Computed values

We ran r²SCAN with HSE06 band edges on interstitial Ru in zinc-blende BP [F-43m] (in the growth that favours it most, with chemical potentials relative to the elements of -0.66 eV for Ru) (remark: a lower state may be missing; an unsure finite-size correction; not checked against measurements) and found that its formation energy with Fermi level at valence band top (charge +2) is 5.31 eV.

We ran r²SCAN with HSE06 band edges on Crᵢ in indium aluminum nitride InAl₇N₈ [#8] (ordered alloy, Cr chemical potential of -1.55 eV with respect to elemental chromium) (remark: a lower state may be missing; an unsure finite-size correction; not checked against measurements) and found that its formation energy with Fermi level at valence band top (charge +4) is 0.07 eV, its formation energy with Fermi level at valence band top (charge +3) is -0.56 eV, its formation energy with Fermi level at valence band top (charge +2) is 1.61 eV and its formation energy with Fermi level in mid gap is 6.15 eV.